DFT results

## copper (space group Fm-3m), cleavage fracture along a (111) sheet of B_i defects, 1 B per 4 primitive in-plane unit cells (planar density 4.52 × 10¹⁴ cm⁻²), electrically neutral cell, fracture plane between layers initially 2.06 Å apart
PBEsol on rescaled r2SCAN geometries results
remark: not checked against measurements; a lower form of the guests in the crystal wasn't tried
change in relaxed work of separation per B atom (bulk-to-surface segregation energy, negative if embrittling): -0.32 eV
relative shift of the relaxed separation work from the pure-crystal value: -7.1 %

## metallic rhodium (space group Fm-3m), cleavage fracture along a (111) sheet of B_i defects, 1 B per 4 primitive in-plane unit cells (planar density 4.0 × 10¹⁴ cm⁻²), electrically neutral cell, fracture plane between layers initially 2.19 Å apart
DFT (r2SCAN) results
remark: not checked against measurements; r2SCAN probably overstates the clean faces' magnetism
change in relaxed work of separation per B atom (bulk-to-surface segregation energy, negative if embrittling): -0.15 eV
relative shift of the relaxed separation work from the pure-crystal value: -2.2 %
ideal work of separation to form two relaxed surfaces: 4.44 J m⁻²